{"compound": "ordered Ru2Si0.5Ge0.5", "space_group": "Pmc2_1", "system": "1/1 superlattice", "method": "GGA-PBEsol", "bulk modulus B [GPa]": 273}
{"compound": "CsKAu2Cl8", "space_group": "P-1", "system": "2 + 2 superlattice", "method": "PET-OMAD-S+D3(BJ) (machine-learned potential)", "bulk modulus B [GPa]": 15}
{"compound": "SnZnAsP", "space_group": "I2_12_12_1", "system": "1/1 superlattice", "method": "MACE-MPA-0 (machine-learned potential)", "bulk modulus B [GPa]": 66}
{"compound": "ordered MnCo2Si0.5Ge0.5", "space_group": "P4/mmm", "system": "1/1 superlattice", "method": "MACE-MPA-0 (machine-learned potential)", "bulk modulus B [GPa]": 194}
{"compound": "ordered MgAu2Al0.5Ga0.5", "space_group": "P-6m2", "system": "2/2 superlattice", "method": "PET-OMAD-S (machine-learned potential)", "bulk modulus B [GPa]": 103}
{"compound": "Mg2ZnCdSSe3", "space_group": "Cm", "system": "1 + 1 superlattice", "method": "PET-OMAD-S (machine-learned potential)", "bulk modulus B [GPa]": 52}
{"compound": "SrCaIr2", "space_group": "Pmc21", "method": "PET-OMAD-S (machine-learned potential)", "bulk modulus B [GPa]": 69}
{"compound": "ordered TiSi0.5Ge0.5", "space_group": "Pmc2_1", "system": "1/1 superlattice", "method": "MACE-MPA-0 (machine-learned potential)", "bulk modulus B [GPa]": 144}
{"compound": "Ru3AsP", "space_group": "P-3m1", "system": "2/2 superlattice", "method": "PET-OMAD-S (machine-learned potential)", "bulk modulus B [GPa]": 212}
{"compound": "NbZrCN", "space_group": "Pmma", "method": "SevenNet-0 (machine-learned potential)", "bulk modulus B [GPa]": 260}
{"compound": "ordered Mg0.5Zn0.5O", "space_group": "P3m1", "system": "2/2 superlattice", "method": "PET-OMat-S+D3(BJ) (machine-learned potential)", "bulk modulus B [GPa]": 125}
{"compound": "InTlHf2Sc4", "space_group": "P4/mmm", "system": "1/1 superlattice", "method": "GGA-PBEsol", "bulk modulus B [GPa]": 80}
{"compound": "AgPdRhHf", "space_group": "Pmmm", "method": "PET-OMAD-S (machine-learned potential)", "bulk modulus B [GPa]": 178}
{"compound": "RuFeTa6", "space_group": "Amm2", "system": "1/1 superlattice", "method": "GGA-PBEsol", "bulk modulus B [GPa]": 234}
{"compound": "NiCoPt2Pd2", "space_group": "P2_1/m", "system": "2/2 superlattice", "method": "PET-OMat-S (machine-learned potential)", "bulk modulus B [GPa]": 181}
{"compound": "ScZrLaSi", "space_group": "C2/m", "system": "2/2 superlattice", "method": "PET-MAD-S 1.6 (machine-learned potential)", "bulk modulus B [GPa]": 60}